PBE predicts that MgGa [I4$_{1}$/a] has a net moment of 0.00 μB/atom.

r²SCAN+rVV10 predicts that Cs2AgTaS4 [Fddd] has a net moment of 0.00 μB/atom.

HSE06 predicts that Cr$_{3}$WO$_{6}$ [R3] has a net moment of 0.00 μB/atom.

r²SCAN gives VClF$_{2}$ [P4$_{2}$/mnm] a net moment of 0.50 μB/atom.

HSEsol gives BeSe [R3m] a net moment of 0.00 μB/atom.

PBE gives TlTe [I4/mcm] a net moment of 0.00 μB/atom.

r²SCAN+rVV10 predicts that ZnInGaS$_{4}$ [R3m] has a net moment of 0.00 μB/atom.

r²SCAN+rVV10 gives BiIrSe [Pmn2$_{1}$] a net moment of 0.00 μB/atom.

r²SCAN+U gives Na4Fe5O10 [C2/m] (remark: the magnetic order is undecided) a net moment of 0.21 μB/atom.

r²SCAN+rVV10 gives α-AgSbS$_{2}$ [C2/c] a net moment of 0.00 μB/atom.

r²SCAN+rVV10 gives Cs$_{3}$AuGe$_{4}$ [Pmmn] a net moment of 0.00 μB/atom.

PBEsol gives Cr$_{4}$Mn$_{5}$Sn$_{2}$ [R$\bar{3}$m] a net moment of 0.00 μB/atom.